hydrogen interstitial (H_i) in amorphous In-Sb oxide with In:Sb = 5:1 by r2SCAN (remark: a learned potential made the glass; not checked against measurements; some of its traps are shallow in r2SCAN, and may ionise in a larger cell) → standard deviation over sites of the energy as a hydroxyl beside two trapped electrons less that as a hydride (charge -1) 0.26 eV